Compound	Space group	System	Functional	Result
Ir1 Ni1	I4₁/amd	-	HSE06	average DOS within approximately ±0.2 eV of the Fermi level 0.712 states/eV per atom; Fermi-surface average of v_F 4.653 10⁵ m/s; Voigt–Reuss–Hill shear modulus 142.4 GPa; E_Hill 370.6 GPa; elastic modulus C11 423.7 GPa; elastic modulus C12 275.9 GPa
B2 Ni1 O4	C2/c	↑↑↓↓	PBEsol+U	net spin moment 0.0 μ_B/atom
Al2 B1 Ga2 P5	R3m	R3m chemical order, 0% hetero-pairs	PBEsol	energy measured from that of the R3m ordering with an unlike-pair fraction of 43% 0.195 meV per atom
Ba1 Cu1 P1 S4	I-4	(001) in-plane biaxial strain of +1.5%	HSE06	calculated lowest direct bandgap 3.451 eV; E(ε) − E(0) 1.264 meV per atom; direction-averaged in-plane stress σ_ip (positive for tension) 0.579 GPa